First-principles data

1. TiSn7O16 (Immm): r²SCAN ρ 6.61 g/cm3, ΔE vs. competing phases 15 meV/atom, E_coh 5.08 eV/atom